{"compound": "AuC2N3", "space_group": "#63", "system": "+2.4% equibiaxial strain in (001), other strain components zero", "method": "GW (G₀W₀@PBE)", "calculated direct band gap [eV]": 4.317}
{"compound": "Ir2AlGa", "space_group": "#225", "system": "in the unit cell of Ir2ZnGa", "method": "PBEsol", "DOS near E_F (about ±0.2 eV) [states/eV per atom]": 0.419, "average electron speed at the Fermi level [10⁵ m/s]": 3.647, "direction-averaged ω_p [eV]": 4.677, "⟨ρλ⟩ (orientational average) [10⁻¹⁶ Ω m²]": 19.34}
{"compound": "RbLi2As", "space_group": "#225", "method": "TASK", "CBM effective mass [m_0]": 0.47}
{"compound": "beta-cristobalite silicon dioxide", "space_group": "#122", "system": "+4.5% (110) biaxial strain", "method": "r²SCAN", "strain-induced change in total energy [meV/atom]": 16.68, "mean in-plane stress (negative in compression) [GPa]": 3.814}
{"compound": "AgInTe2", "space_group": "I-42d", "system": "+2.25% uniaxial strain along [110]", "method": "r²SCAN", "lowest optical phonon frequency at Γ (imaginary shown as negative) [cm^-1]": 28.86}
{"compound": "K2GaCoO4", "space_group": "#6", "system": "in the unit cell of K2AuCoO4", "method": "r²SCAN", "net magnetization [Bohr magnetons per atom]": 0.0}
{"compound": "Ba4Pt2ZnCuSb4", "space_group": "#44", "method": "PBEsol", "volume per atom [Å³/atom]": 29}
{"compound": "cubic perovskite BaCrO3", "space_group": "Pm-3m", "method": "PBEsol", "remark": "not the ground state", "DOS near E_F (about ±0.2 eV) [states/eV per atom]": 0.686, "spin polarization P close to the Fermi level [%]": 93.07, "largest on-site spin moment [μ_B]": 1.690}